Calculated properties

We ran DFT-r2SCAN on tetragonal LiAl(SeO4)2(0 0 1) surface (P-4) (remark: may be polar) and found that its surface energy σ is 1.12 J m-2.
When triclinic Cu2MnTiO6 (P1) is calculated with r²SCAN+U, the theoretical band gap is 0.27 eV.